We ran r²SCAN on an atomically thin sheet of AlAsSiS (remark: doubtful) and found that its ionization potential is 6.02 eV.
We ran r²SCAN+rVV10 on the ordered Ga2Se1.5Te1.5 (010) surface in Cm (4.0 Å slab) and found that its ionization potential is 5.69 eV.
When the KInO2 (11-20) surface in P6_3/mmc (8.3 Å slab) is calculated with r²SCAN+D4, the ionization potential is 4.36 eV.
We ran HSE06 on the Sr2TiO3F2 (100) surface in P4/nmm (7.5 Å slab) and found that its ionization potential is 6.60 eV.